{"formula": "aqueous cleavage of the Si-Si bond of SiF2-Si on an edge of a ten-atom cage cut from silicon and capped with H, as on a (100) face (a cluster model of silicon) by acid hydrolysis with H3O⁺", "case": "3 extra explicit H2O, [etchant] = 1 M, associative pathway", "xc": "r2SCAN-D4/SMD//B3LYP-D4", "remark": "this method missed its lab check; the change with temperature is unreliable; rough, as its top isn't a saddle; probably too high, as the hydronium must stay beside the bond", "log10 of the Eyring rate per bond in s⁻¹ (80 °C, 1 mol/L of etchant)": -8.7, "log10 of the Eyring rate per bond in s⁻¹ (160 °C, 1 mol/L of etchant)": -6.8}
{"formula": "Ti–O bond cleavage by F⁻ in the titanium silicate cluster model Ti(OSiH3)2(OH)-OSiH3 in aqueous solution", "case": "3 additional explicit water molecules, 1 M etchant, pathway in which the metal first binds the incoming group", "xc": "LC-ωPBE-D3(BJ)/SMD//B3LYP-D4", "remark": "this method missed its lab check; the change with temperature is unreliable; the metal has fewer neighbors than in many solids, so may react far more easily than its film; the metal may hold too few waters; ωB97M-V's barriers on metals are below measured ones; forms with a further bridge, which can be much lower, were left out", "log10 of the Eyring rate per bond in s⁻¹ (80 °C, 1 mol/L of etchant)": 5.9}